Task: estimate the HSE06-D3(BJ)//r2SCAN+rVV10 result for a neutral Pb atom on Si's site in clean antimony-terminated silicon (001) surface, 2×1 (surface supercell of 2.36 nm²) (remark: r2SCAN+rVV10 missed its lab check; includes a rearrangement of the surface).
Answer: E(layer 3, under a dimer row) − E(layer 9) 0.21 eV